DFT results

We ran PBE on an isolated sheet of NbPtS₄ (+2.4% biaxial strain in its plane) and found that its mean nearest-neighbor separation is 2.445 Å, its thickness between the outermost atoms is 2.756 Å, its distance from niobium to the closest atom in its first coordination shell is 2.474 Å and its distance from niobium to the furthest atom in its first coordination sphere is 2.513 Å.